Within r²SCAN, calcium at an interstitial site (Ca_i) in diamond cubic silicon (space group Fd-3m) (N↑ − N↓ equivalent to 0 μB at q = +2 and 1 μB at q = +1) (remark: other motions may carry the capture; depends on the cell's size; from an extrapolated curve; such barriers missed their lab check, and real ones can be far lower) is found to have a Marcus barrier height for electron trapping at the defect with charge +2 of 0.70 eV.